DFT results

Q: What does DFT (r2SCAN) give for Ca₄₇CrSn₁₆O₁₆ (I4/mmm) (remark: the magnetic order is undecided)?
A: The magnetization M is 0.05 μB per atom.

Task: estimate the DFT (r2SCAN) result for the neutral Vac_{Y} defect in orthorhombic YVO₃ (yttrium chemical potential at its upper limit).
Answer: energy of formation 5.92 eV